Simulation summary

crystal  symmetry  system  functional  remark  calculated energy gap [eV]
GeSi2  No. 156  -2.4% biaxial strain in the (11-20) plane  HSE06  -  0.61
ZnHgSeTe  No. 3  -1.5% biaxial strain in the (001) plane  PBE+D3(BJ)  doubtful: the gap is so narrow that the bands may be crossed or inverted  0.12
RuCo3Si8  Cmmm  at 2.5 GPa  PBE  -  0.00
GaY3N4  No. 156  -  HSE06@PBE  -  1.65
AlIn2AsSb2  No. 44  at 1.5 GPa  HSE06@PBE  -  0.70
ScY3O6  No. 156  on the lattice of La3ScO6  r2SCAN  -  3.69
ordered In0.5Ga0.5Se  -  2D sheet  HSE06@PBE  -  2.12
Al2WB2  No. 44  on the lattice of CrAl2B2  LDA  -  0.00